Computed values

[HSE06 hybrid DFT] β-Ga2O3, phosphorus atom occupying an oxygen lattice site, on the O site with 4 Ga neighbours at a mean 2.01 Å, and after taking an electron on the O site with 3 Ga neighbours at a mean 1.87 Å, net spin 0 μB at charge +7 and 1 μB at charge +6 (remark: it has rearranged away from the named sites; the same atoms are lower as another defect; one charge is never the lowest (negative U); an unsure charge correction): configuration coordinate displacement ΔQ for the +7/+6 transition = 13.48 amu^½ Å, largest atomic displacement between the +7 and +6 charge states = 1.77 angstrom
[DD-r2SCAN] bixbyite In2O3, rhodium atom occupying an indium lattice site, indium site having 6 oxygen neighbours, mean distance 2.18 Å, excess of spin-up over spin-down worth 1 μB at charge +1 and 0 μB at charge 0: configuration coordinate displacement ΔQ for the +1/0 transition = 1.33 amu^½ Å, largest atomic displacement between the +1 and 0 charge states = 0.09 angstrom
[HSE06 hybrid DFT] β-N4Si3 (P6_3/m, hexagonal), aluminum-silicon pair (Al_{Si}–Si_{N}), at the N site with 3 Si neighbors (average distance 1.73 Å), spin moment 1 μB in the +3 charge state and 0 μB in the +2 charge state, with the +3 charge state in a metastable structure (remark: it has rearranged away from the named sites; one charge is never the lowest (negative U)): configuration coordinate displacement ΔQ for the +3/+2 transition = 1.43 amu^½ Å, largest atomic displacement between the +3 and +2 charge states = 0.12 angstrom
[HISS] ZrSiO4 (I41/amd), P on Si's site, net spin 1 μB at charge -2 and 0 μB at charge -3, in a metastable form at charge -2 (remark: it has rearranged away from the named sites; one charge is never the lowest (negative U)): configuration coordinate displacement ΔQ for the -2/-3 transition = 3.70 amu^½ Å, largest atomic displacement between the -2 and -3 charge states = 0.44 angstrom
[HISS] GaInO4Zn (P2/m, monoclinic), nitrogen-vacancy pair (N_{O}–V_{Zn}), cations ordered, O site, first shell of 2 Ga + 2 Zn with mean distance 2.03 Å, m_tot = 0 μB at q = -1 and 1 μB at q = -2, metastable (not lowest-energy) state at q = -1 (remark: one charge is never the lowest (negative U); a lower electronic state was found): configuration coordinate displacement ΔQ for the -1/-2 transition = 2.33 amu^½ Å, largest atomic displacement between the -1 and -2 charge states = 0.13 angstrom
[HSE06 hybrid DFT] interstitial-type H defect near the boundary of non-crystalline Y2O3 on non-crystalline SiO2, 3.9 Å deep in the amorphous SiO2 measured from interface #1, number of bonds: 1 to O for charge +1 e, 1 to Si for charge -1 e (remark: one site in one model; its depth differs with its charge; this method missed its lab check; includes rebonding): configuration coordinate displacement ΔQ for the +1/-1 transition = 11.3 amu^½ Å
[DD-r2SCAN] monoclinic HfO2 (P21/c), Si on Hf's site next to Si on Hf's site, net spin 1 μB at charge -1 and 0 μB at charge -2 (remark: one charge is never the lowest (negative U)): configuration coordinate displacement ΔQ for the -1/-2 transition = 2.24 amu^½ Å, largest atomic displacement between the -1 and -2 charge states = 0.19 angstrom
[DD-r2SCAN] diamond (C), substitutional sodium, total magnetization (μB): 2 for q = +1, 3 for q = 0, metastable minimum for q = +1 (remark: may be a broken-symmetry spin state): configuration coordinate displacement ΔQ for the +1/0 transition = 0.26 amu^½ Å, largest atomic displacement between the +1 and 0 charge states = 0.03 angstrom
[HISS] quartz (O2Si) (P3_221, trigonal), sulfur-zirconium pair (S_{O}–Zr_{Si}), μ_tot(q = +1) = 1 μB, μ_tot(q = 0) = 0 μB (remark: it has rearranged away from the named sites): configuration coordinate displacement ΔQ for the +1/0 transition = 9.42 amu^½ Å, largest atomic displacement between the +1 and 0 charge states = 0.81 angstrom
[HSE06 hybrid DFT] interstitial-type O defect near the boundary of non-crystalline Al2O3 on non-crystalline InGa3Zn2O8, interface 1, 5.8 Å deep in a-InGa3Zn2O8, charge +2 bonded to 1 O, charge -2 bonded to 1 Ga + 2 In + 1 Zn (remark: one site in one model; a metastable level; the glass itself may hold the carrier; the defect moves or rebonds away from this site; its depth differs with its charge; this method missed its lab check; includes rebonding): configuration coordinate displacement ΔQ for the 0/-1 transition = 15.6 amu^½ Å
[DD-r2SCAN] monoclinic O2Zr (P2_1/c, monoclinic), iron atom occupying a zirconium lattice site, μ_tot(q = +1) = 5 μB, μ_tot(q = 0) = 4 μB (remark: the spin is unsure): configuration coordinate displacement ΔQ for the +1/0 transition = 2.88 amu^½ Å, largest atomic displacement between the +1 and 0 charge states = 0.22 angstrom
[HISS] 4H-CSi (P6_3mc, hexagonal), phosphorus-carbon pair (P_{C}–C_{i}), at the h site of C, total magnetic moment 0 μ_B for q = +3 and 1 μ_B for q = +2, metastable configuration for q = +2 (remark: it has rearranged away from the named sites; the pair isn't bound at some charges): configuration coordinate displacement ΔQ for the +3/+2 transition = 1.49 amu^½ Å, largest atomic displacement between the +3 and +2 charge states = 0.20 angstrom
[HSE06 hybrid DFT] near-interface V_Ga at the Al2O3/In0.5Ga0.5As(001) interface, As-terminated, d = 2.4 Å from interface 1 on the In0.5Ga0.5As side, upper In0.5Ga0.5As (001) face with As termination contacting Al2O3, 4×As coordination (remark: one site in one model; one charge is only metastable; the defect moves or rebonds away from this site; includes a wider rearrangement of the stack; not converged with the cell's size; a lower state of another sort isn't counted; this method missed its lab check; includes rebonding): configuration coordinate displacement ΔQ for the +1/0 transition = 33.9 amu^½ Å
[HSE06 hybrid DFT] rutile O2Sn (P4_2/mnm, tetragonal), titanium atom occupying a tin lattice site, μ_tot(q = +1) = 1 μB, μ_tot(q = 0) = 0 μB: configuration coordinate displacement ΔQ for the +1/0 transition = 3.03 amu^½ Å, largest atomic displacement between the +1 and 0 charge states = 0.22 angstrom
[r2SCAN meta-GGA] rutile GeO2, tungsten atom occupying a germanium lattice site, μ_tot(q = +1) = 1 μB, μ_tot(q = 0) = 2 μB (remark: one charge would lose its carrier to a band): configuration coordinate displacement ΔQ for the +1/0 transition = 0.81 amu^½ Å, largest atomic displacement between the +1 and 0 charge states = 0.05 angstrom
[DD-r2SCAN] wurtzite GaN (P63mc), S on N's site next to interstitial H, net spin 0 μB at charge +2 and 1 μB at charge +1 (remark: one charge is never the lowest (negative U); the pair isn't bound at some charges): configuration coordinate displacement ΔQ for the +2/+1 transition = 2.56 amu^½ Å, largest atomic displacement between the +2 and +1 charge states = 0.31 angstrom
[HSE06 hybrid DFT] cubic BAs (F-43m), Ti on B's site, net spin 0 μB at charge +1 and 1 μB at charge 0, in a metastable form at charge 0 (remark: it has rearranged away from the named sites): configuration coordinate displacement ΔQ for the +1/0 transition = 2.24 amu^½ Å, largest atomic displacement between the +1 and 0 charge states = 0.29 angstrom
[HISS] MgO, palladium atom occupying a magnesium lattice site, μ_tot(q = 0) = 2 μB, μ_tot(q = -1) = 1 μB: configuration coordinate displacement ΔQ for the 0/-1 transition = 1.52 amu^½ Å, largest atomic displacement between the 0 and -1 charge states = 0.18 angstrom
[r2SCAN meta-GGA] CdTe, lead atom occupying a cadmium lattice site, μ_tot(q = +1) = 1 μB, μ_tot(q = 0) = 0 μB: configuration coordinate displacement ΔQ for the +1/0 transition = 2.97 amu^½ Å, largest atomic displacement between the +1 and 0 charge states = 0.09 angstrom
[HISS] OZn, arsenic atom occupying an oxygen lattice site, total magnetization (μB): 1 for q = +2, 2 for q = +1, metastable minimum for q = +2 (remark: one charge is never the lowest (negative U); a lower electronic state was found): configuration coordinate displacement ΔQ for the +2/+1 transition = 2.99 amu^½ Å, largest atomic displacement between the +2 and +1 charge states = 0.20 angstrom
[r2SCAN meta-GGA] AlN, yttrium atom occupying an aluminum lattice site, μ_tot(q = +1) = 1 μB, μ_tot(q = 0) = 0 μB (remark: one charge would lose its carrier to a band): configuration coordinate displacement ΔQ for the +1/0 transition = 1.53 amu^½ Å, largest atomic displacement between the +1 and 0 charge states = 0.14 angstrom
[HSE06 hybrid DFT] a P vacancy near the interface of HfO2 on In-terminated InP(001), 2.0 Å into the InP from interface 2, the lower cation-terminated (001) face of InP against HfO2, at a site bonded to 4 In (remark: one site in one model; one charge is only metastable; the defect moves or rebonds away from this site; includes a wider rearrangement of the stack; not converged with the cell's size; this method missed its lab check; includes rebonding): configuration coordinate displacement ΔQ for the -1/-3 transition = 33.6 amu^½ Å
[HISS] α-Al2O3, platinum interstitial defect, total magnetization (μB): 1 for q = -1, 0 for q = -2, metastable minimum for q = -1 (remark: one charge is never the lowest (negative U)): configuration coordinate displacement ΔQ for the -1/-2 transition = 5.79 amu^½ Å, largest atomic displacement between the -1 and -2 charge states = 0.76 angstrom
[DD-r2SCAN] HfZrO4 (Pc), Rh on Hf's site, net spin 1 μB at charge 0 and 0 μB at charge -1: configuration coordinate displacement ΔQ for the 0/-1 transition = 1.78 amu^½ Å, largest atomic displacement between the 0 and -1 charge states = 0.16 angstrom
[HSE06 hybrid DFT] substitutional zinc (Zn_Hf) near the interface in an amorphous HfO2-on-InGaZn4O7 stack, both layers amorphous, distance to interface 2 = 1.0 Å, in a-HfO2, O coordination number 7 (remark: one site in one model; a metastable level; involves a charge at which the stack's own anions bond to each other; this method missed its lab check; includes rebonding): configuration coordinate displacement ΔQ for the 0/-1 transition = 17.9 amu^½ Å
[HSE06 hybrid DFT] Ga on Si's site near the interface of Si3N4 on the polar faces of Al0.25Ga0.75N, 1.7 Å into the amorphous Si3N4 from interface 1, the metal face, (0001), of Al0.25Ga0.75N against Si3N4, at a site bonded to 4 N (remark: one site in one model; the glass itself may hold the carrier; involves a charge at which the stack's own anions bond to each other; this method missed its lab check; includes rebonding): configuration coordinate displacement ΔQ for the +1/0 transition = 5.0 amu^½ Å
[DD-r2SCAN] zircon-type HfO4Si, yttrium atom occupying a hafnium lattice site, μ_tot(q = 0) = 1 μB, μ_tot(q = -1) = 0 μB: configuration coordinate displacement ΔQ for the 0/-1 transition = 3.65 amu^½ Å, largest atomic displacement between the 0 and -1 charge states = 0.37 angstrom
[HSE06 hybrid DFT] missing N atom near the interface of an Al2SiO5 film on GaN(0001), 0.8 Å into the GaN from interface 2 (N-face (000-1) GaN against Al2SiO5), site bonded to 3 Ga + 1 Si (remark: one site in one model; includes a wider rearrangement of the stack; this method missed its lab check; includes rebonding): configuration coordinate displacement ΔQ for the +3/+1 transition = 7.9 amu^½ Å
[HSE06 hybrid DFT] missing N atom near the interface of a SiO2 film on GaN(1-100), depth 6.2 Å in GaN from interface 1, 4 Ga nearest neighbours (remark: one site in one model; this method missed its lab check): configuration coordinate displacement ΔQ for the +3/+1 transition = 7.9 amu^½ Å
[HSE06 hybrid DFT] tetragonal SrTiO3 (I4/mcm), Pd on Ti's site, net spin 0 μB at charge 0 and 1 μB at charge -1 (remark: depends on the cell's size; may include a distortion of the host itself): configuration coordinate displacement ΔQ for the 0/-1 transition = 2.12 amu^½ Å, largest atomic displacement between the 0 and -1 charge states = 0.19 angstrom
[HISS] sinoite (N2OSi2), titanium atom occupying a silicon lattice site, total magnetization (μB): 2 for q = -2, 1 for q = -3, metastable minimum for q = -2 (remark: one charge is never the lowest (negative U)): configuration coordinate displacement ΔQ for the -2/-3 transition = 1.70 amu^½ Å, largest atomic displacement between the -2 and -3 charge states = 0.25 angstrom
[HSE06 hybrid DFT] interstitial H near the interface of amorphous La2O3 on amorphous SiO2, 2.8 Å into the amorphous La2O3 from interface 1, bonded to 1 La + 1 O at charge +1, bonded to 4 La at charge -1 (remark: one site in one model; not converged with the cell's size; its depth differs with its charge; this method missed its lab check; includes rebonding): configuration coordinate displacement ΔQ for the +1/-1 transition = 17.0 amu^½ Å